Calculated properties

At the DFT-LDA level, layered hexagonal phase of AlN containing calcium at 25% and silicon at 25% of the cation sites, constrained to stay flat (stress-free, one quasi-random Al24Ca12Si12N48 cell) (remark: the same calculation in HSE06 missed its lab check) shows a theoretical band gap (counting any defect levels) of 2.13 eV.
According to DFT (PBEsol), layered hexagonal GaN alloyed with Y (33.3% of the cation sublattice), flat layers imposed (clamped to the wurtzite phase's (0001) plane at +3% biaxial strain, one quasi-random Ga32Y16N48 cell) (remark: the same calculation in HSE06 missed its lab check) has a theoretical band gap (counting any defect levels) of 1.21 eV.